| compound | space group | experiment | theory | refractive index | birefringence |
|---|---|---|---|---|---|
| FeGa2N3 | Cmc21 | - | HSE06, on the structure from r²SCAN, of the electrons alone, at long wavelengths | 2.509 | 0.102 |
| Bi2ZrTiO7 | P4_1, No. 76 | - | r²SCANh, of the electrons alone, at long wavelengths | 2.272 | 0.039 |
| Na3SrFe2(PO4)3 | C2/c | - | HSE06, on the structure from r²SCAN+U, of the electrons alone, at long wavelengths | 1.641 | 0.030 |
| GdTiMoO6 | Pmc2_1, No. 26 | - | PBEsol+U, on the structure from r²SCAN+U, of the electrons alone, at long wavelengths | 2.595 | 0.392 |
| Cr2TiO5 | C2/c | - | PBEsol+U, of the electrons alone, at long wavelengths | 2.669 | 0.153 |
| CsAl2TaO6 | I4_1/a, No. 88 | - | HSE06, of the electrons alone, at long wavelengths | 1.561 | 0.009 |
| copper(II) tantalate | C2/m, No. 12 | - | HSE06, on the structure from r²SCAN+U, of the electrons alone, at long wavelengths | 2.136 | 0.327 |
| Zr3TaO3NS4 | P21 | - | r²SCAN, of the electrons alone, at long wavelengths | 2.807 | 0.085 |
| K5MnZrTaO5F6 | P4/nmm | - | PBEsol+U, of the electrons alone, at long wavelengths | 1.758 | 0.208 |
| vanadium pentoxide | I4/mmm, No. 139 | V2O5 (Pmmn): refractive index = 2.42 | r²SCAN, of the electrons alone, at long wavelengths | 2.896 | 0.435 |
| Lu3Ga2Al3O12 | Ia-3d, No. 230 | - | r²SCANh, of the electrons alone, at long wavelengths | 1.865 | 0.000 |
| Li2Sc2CO2 | R-3m, No. 166 | - | PBEsol, of the electrons alone, at long wavelengths | 3.222 | 1.377 |
| VWO5 | P-1, No. 2 | - | HSE06, on the structure from r²SCAN+U, of the electrons alone, at long wavelengths | 2.339 | 0.228 |
| NbVO5 | Cc, No. 9 | - | r²SCAN+U, of the electrons alone, at long wavelengths | 2.180 | 0.185 |
| BaIn4Se7 | Pc, No. 7 | - | HSEsol, of the electrons alone, at long wavelengths | 2.451 | 0.052 |
| rhodium vanadate | P4_3, No. 78 | - | r²SCAN+U, of the electrons alone, at long wavelengths | 3.655 | 0.291 |
| LiGaTi2O6 | C2/m, No. 12 | - | PBEsol, of the electrons alone, at long wavelengths | 2.246 | 0.328 |
| MnV5O12 | P1, No. 1 | - | HSE06, on the structure from r²SCAN+U, of the electrons alone, at long wavelengths | 2.816 | 0.120 |
| Ca7Si16O39 | R3, No. 146 | - | PBEsol, of the electrons alone, at long wavelengths | 1.544 | 0.057 |
| ordered W0.5Mo0.5S4 | Amm2, No. 38 | - | r²SCAN, of the electrons alone, at long wavelengths | 2.855 | 0.980 |
| ZnMo3Se4 | P1, No. 1 | - | r²SCANh, of the electrons alone, at long wavelengths | 3.513 | 0.242 |
| CoTiTa2O8 | Cmmm | - | HSE06, on the structure from r²SCAN+U, of the electrons alone, at long wavelengths | 2.275 | 0.310 |
| Ba7SrCaSi12O15(CN2)6N8 | P1 | - | PBE0, of the electrons alone, at long wavelengths | 1.731 | 0.162 |
| Ba3Sc2IrO9 | Immm, No. 71 | - | PBEsol+U, on the structure from r²SCAN, of the electrons alone, at long wavelengths | 2.866 | 0.110 |